First-principles data

Calculations on orthorhombic Y4BiAsO4 (Cmmm) with PBEsol (remark: doubtful: the cell and its end members may not have kept one structure) yield an energy of mixing from Y2BiO2 and Y2AsO2 in the I4/mmm structure of 10.73 meV/atom.